DFT results

Q: What does DFT-r2SCAN give for Sr4AgO6 in P-1?
A: The energy of formation is -2.22 eV per atom.

Q: What does DFT-r2SCAN give for LiGa2PN4 in I-4?
A: The energy of formation is -0.75 eV per atom.

Task: estimate the r2SCAN+U result for Ca5V3O13 in P-3 (spin-paired calculation).
Answer: energy of formation -2.98 eV per atom

Q: What does r2SCAN+rVV10 give for Cu2GaBTe4 in I-42m?
A: The energy of formation is -0.07 eV per atom.

Q: What does DFT-r2SCAN give for EuGa18B5ON23 in P1?
A: The energy of formation is -0.67 eV per atom.

Q: What does r2SCAN+rVV10 give for In7AlAs8 in F-43m?
A: The energy of formation is -0.38 eV per atom.

Task: estimate the r2SCAN+rVV10 result for Ba3HfSnSe4S3 in P6_3.
Answer: energy of formation -1.80 eV per atom

Q: What does r2SCANh give for LiZn5V5O17(SO4) in P1?
A: The energy of formation is -2.16 eV per atom.

Task: estimate the r2SCAN+rVV10 result for BaSb2Te4 in R-3m.
Answer: energy of formation -0.60 eV per atom

Q: What does r2SCAN+U give for Na4Mn11O24 in C2/m?
A: The energy of formation is -1.88 eV per atom.

Task: estimate the r2SCAN+D4 result for H2Si2O3 in R-3m.
Answer: energy of formation -1.94 eV per atom

Task: estimate the DFT-r2SCAN result for Tl2TeO6 in P321.
Answer: energy of formation -0.95 eV per atom

Q: What does DFT-r2SCAN give for Hf3CrC3 in Cm?
A: The energy of formation is -0.71 eV per atom.

Q: What does r2SCAN+rVV10 give for Na12(CN2)5 in C2/m?
A: The energy of formation is -0.51 eV per atom.

Task: estimate the DFT-r2SCAN result for Ti2Nb2C3 in C2/m.
Answer: energy of formation -0.81 eV per atom

Task: estimate the DFT-r2SCAN result for Zn2Ti3O8 in P2_1/c.
Answer: energy of formation -2.75 eV per atom

Q: What does r2SCAN+rVV10 give for NaInSe2 in R-3m?
A: The energy of formation is -1.01 eV per atom.

Q: What does r2SCAN+rVV10 give for NaBa6Nb(BO3)6 in R-3?
A: The energy of formation is -2.98 eV per atom.

Q: What does r2SCAN+rVV10 give for MgZn2As2 in P-3m1?
A: The energy of formation is -0.43 eV per atom.

Task: estimate the DFT-r2SCAN result for SrNbO3 in P-1.
Answer: energy of formation -2.94 eV per atom

Task: estimate the r2SCAN+rVV10 result for Na2Si9P2 in P-4m2.
Answer: energy of formation -0.12 eV per atom

Task: estimate the r2SCAN+U result for TiGeO4 in Pmma.
Answer: energy of formation -2.56 eV per atom

Task: estimate the DFT-r2SCAN result for Hf2CN in Fd-3m.
Answer: energy of formation -1.56 eV per atom

Task: estimate the DFT-r2SCAN result for Co2IrPd6 in P-3m1.
Answer: energy of formation 0.03 eV per atom

Task: estimate the DFT-r2SCAN result for MgSi10B2O24 in Cm.
Answer: energy of formation -2.89 eV per atom

Q: What does DFT-r2SCAN give for Ag2ZrO4 in I4_1/a?
A: The energy of formation is -1.58 eV per atom.

Task: estimate the DFT-r2SCAN result for Sc4N3H3 in P-3m1.
Answer: energy of formation -1.42 eV per atom

Q: What does r2SCAN+D4 give for AsTe2 in C2?
A: The energy of formation is 0.03 eV per atom.

Q: What does r2SCAN+rVV10 give for CsHf20HTe8 in Pm?
A: The energy of formation is -0.50 eV per atom.

Q: What does DFT-r2SCAN give for Ba6Ge2O in P2_1/c?
A: The energy of formation is -1.00 eV per atom.

Task: estimate the DFT-r2SCAN result for LiNi16Si24Te8 in P-3m1.
Answer: energy of formation -0.32 eV per atom

Task: estimate the DFT-r2SCAN result for LiTi5Sb3 in P6_3/mcm.
Answer: energy of formation -0.48 eV per atom